First-principles data

| crystal | case | functional | remark | result |
|---|---|---|---|---|
| non-crystalline InGaZnO$_4$ | O atom (bonded to 3 In; 2.93 Å from the defect) at an O vacancy holding one H (charge -1; as H on metal; the missing O was bonded to 1 In, 1 Ga and 1 Zn; nearest metals Ga at 1.4 Å, In at 1.7 Å, Zn at 2.2 Å, Zn at 3.3 Å and In at 3.5 Å) | HSE06 on r2SCAN geometries | such values missed their lab check; a learned potential made the glass; metals trap two of the electrons, and in HSE06 such forms are almost never as stable as charge +1 | ¹⁷O QCC (C_Q) 6.89 MHz |
| amorphous SiO$_2$ with free OH (rearranged, 5.5 HCl adsorbed per nm²) | removal of one surface atom as SiCl4(g), in-plane supercell area: 1.45 nm2 | r2SCAN+rVV10 | not checked against measurements; a rebuilt layer, which a real surface needn't reach; an upper bound; one patch of a glass that a learned potential made | lowest-energy removal cost among the sites examined, any ligands taken off the surface 1.75 eV |